Computed values

Compound & Space group & Functional & Result \\
\hline
Ti2CS & P63/mmc & r²SCAN & volume-normalised absorption cross-section of a small spherical particle in water over 400–700 nm 19 μm²/μm³; volume-normalised absorption cross-section of a small spherical particle in water over 700–1350 nm 6.4 μm²/μm³ \\
Sr$_{2}$NiCu$_{3}$Sb$_{4}$ & P$\bar{4}$m2, no. 115 & r²SCAN & unscreened plasma frequency 4.32 eV; v$_{F}$,rms 6.00 ×10⁵ m/s; ρ·λ 17.6 ×10⁻¹⁶ Ω m²; minimum plasma energy ħω_p 2.82 eV; largest principal plasma frequency 4.90 eV; figure of merit ρλ along the optimal transport axis 14.1 ×10⁻¹⁶ Ω m² \\
ScInAl & P$\bar{6}$m2, no. 187 & r²SCAN & magnitude of the In quadrupole coupling constant 172 MHz; max. NQR freq. (In) 28.7 MHz; electric field gradient V$_{zz}$ at Al 0.92 ×10²¹ V/m²; asymmetry parameter η of the Al EFG tensor 0.00; magnitude of the Al quadrupole coupling constant 3.25 MHz; max. NQR freq. (Al) 0.975 MHz \\
FeNi$_{9}$Al$_{2}$ & P4/mmm, no. 123 & r²SCAN & iron 3d occupation number per atom 6.6; Fe 3d-band center vs. E$_{F}$ (occupied states) -3.66 eV; nickel 3d occupation number per atom 8.8; Ni 3d-band center vs. E$_{F}$ (occupied states) -2.20 eV; aluminum 3p occupation number per atom 2.5; Al 3p-band center vs. E$_{F}$ (occupied states) -4.37 eV \\
SrRuO$_{3}$ & I4/mcm, no. 140 & r²SCAN & Sr 4d projected DOS at the Fermi level (states/eV per Sr atom) 0.022; Ru 4d projected DOS at the Fermi level (states/eV per Ru atom) 0.74; O 2p projected DOS at the Fermi level (states/eV per O atom) 0.11 \\
K$_{3}$Pu$_{2}$O$_{5}$F$_{2}$ & I4/mmm, no. 139 & r²SCAN & magnitude of the Pu spin magnetic moment with spin-orbit coupling 2.99 μB \\
LiTl₂RhCl₆ & No. 164 & r2SCAN+rVV10 & electric field gradient V$_{zz}$ at Rh 0.59 ×10²¹ V/m²; asymmetry parameter η of the Rh EFG tensor 0.00; electric field gradient V$_{zz}$ at Cl 17.1 ×10²¹ V/m²; asymmetry parameter η of the Cl EFG tensor 0.11; magnitude of the Cl quadrupole coupling constant 33.8 MHz; max. NQR freq. (Cl) 16.9 MHz \\
Sr$_{2}$AgAu$_{3}$Sb$_{4}$ & P$\bar{4}$m2, no. 115 & r2SCAN+rVV10 & mean Bader effective charge Q$_{B}$ of Sr 1.47 e; mean Bader effective charge Q$_{B}$ of Ag -0.13 e; mean Bader effective charge Q$_{B}$ of Au -0.81 e; mean Bader effective charge Q$_{B}$ of Sb -0.09 e \\
CsAgVBr$_{6}$ & C2, no. 5 & r2SCAN+U+rVV10 & electric field gradient V$_{zz}$ at Cs -5.82 ×10²¹ V/m²; asymmetry parameter η of the Cs EFG tensor 0.11; magnitude of the Cs quadrupole coupling constant 0.483 MHz; max. NQR freq. (Cs) 0.103 MHz; electric field gradient V$_{zz}$ at Ag -5.58 ×10²¹ V/m²; asymmetry parameter η of the Ag EFG tensor 0.14 \\
Cs3Dy2YS6 & C2/m & r2SCAN+rVV10 & V/N 29 A^3/atom \\
Y$_{4}$NiIr$_{2}$ & R$\bar{3}$m, no. 166 & r²SCAN & unscreened plasma energy of the conduction electrons 4.14 eV; lowest principal unscreened plasma frequency 3.95 eV; lowest bulk plasmon energy 10.81 eV; plasmonic figure of merit −ε′/ε″ at 633 nm 0.18; fraction of incident sunlight absorbed by an opaque specimen 46 %; luminous transmittance T$_{lum}$ for a 10 nm thin film 35 % \\
C$_{8}$H$_{12}$N$_{6}$O$_{7}$ & P2$_{1}$, no. 4 & HSE & computed E$_{g}$ (direct) 3.43 eV; computed band gap with SOC 3.43 eV \\